Computed values

Within DFT-r2SCAN, YPd15Sn4 in No. 123 (element: Sn) is found to have a span of ¹¹⁹Sn chemical isomer shifts among the tin sites of 0.03 mm/s and a ¹¹⁹Sn quadrupole splitting of 0.07 mm/s.